First-principles data

Crystal & Symmetry & Method & net magnetization [T] & Spin polarization at E$_{F}$ [%] \\
\hline
Co3 N1 Ni1 & Pm$\bar{3}$m & DFT (r2SCAN) & 1.31 & -81 \\